First-principles data

- 3C-SiC [F-43m], Ba-for-C substitution (BaC), defect charge of +4: DFT (r2SCAN) on-site IFC of Ba (isotropic) 9.6 eV/Å²
- wurtzite GaN [P63mc], Ba-for-Ga substitution (BaGa), defect charge of -1: DFT (r2SCAN) minimum principal value of the onsite force-constant tensor Φ_ii of the barium atom 14.2 eV/Å², intermediate principal value of the onsite force-constant tensor Φ_ii of the barium atom 14.2 eV/Å², on-site IFC of Ba (stiffest axis) 15.1 eV/Å²